Simulation summary

An O atom (neighbours Zn at 2.05 Å (which has 4 O), Zn at 2.07 Å (3 O), In at 2.11 Å (5 O), In at 2.18 Å (6 O); 2.71 Å from the defect) at an O vacancy holding two H (charge +1; as two H on metals; the missing O was bonded to 2 Ga and 2 Zn; nearest metals Ga at 1.8 Å, Zn at 2.1 Å, Ga at 2.7 Å, Zn at 3.0 Å and Zn at 3.6 Å) in a-InGaZnO4 at a low density of 5.24 g/cm³ was studied in DFT-r2SCAN (remark: a learned potential made the glass; the structure isn't a minimum in HSE06; this form is never the stable one in HSE06), where its ¹⁷O isotropic hyperfine coupling constant equals -14.9 MHz, its smallest-magnitude principal value of the ¹⁷O hyperfine tensor equals -3.1 MHz, its intermediate-magnitude ¹⁷O A-tensor principal component equals -3.3 MHz and its principal value of A(¹⁷O) with the largest magnitude equals -38.4 MHz.